{"formula": "diamond cubic silicon", "sg": "No. 227", "case": "diffusion of interstitial gold, path: the lowest for long-range travel, charge +1", "xc": "r2SCAN", "activation energy for migration [eV]": 0.18}
{"formula": "bare molybdenum(110)", "case": "reaction Hthd → C11H19O2* + H* (by C-H scission; Hthd = 2,2,6,6-tetramethyl-3,5-heptanedione (enol)), cell footprint 1.54 nm²", "xc": "rev-vdW-DF2//r2SCAN+rVV10", "remark": "r2SCAN+rVV10 missed its lab check on barriers", "barrier height measured from the adsorbed state [eV]": 0.68, "ΔE_TS (vs. separated reactants) [eV]": -2.01}
{"formula": "gas-phase reaction SiMe3Cl + NH3 → SiMe3(NH2) + HCl", "xc": "r2SCAN-D4//PBE0-D3(BJ)", "ΔH_rxn at 298 K [kJ mol⁻¹]": 59.3}
{"formula": "aluminum", "sg": "No. 225", "case": "after r2SCAN structural relaxation", "xc": "PBEsol + Boltzmann transport with a constant relaxation time", "remark": "the same calculation in r2SCAN missed its lab check on Hall coefficients for a constant mean free path", "ordinary low-field Hall coefficient R_H at 295 K (negative for electrons) [×10⁻¹⁰ m³/C]": -0.120}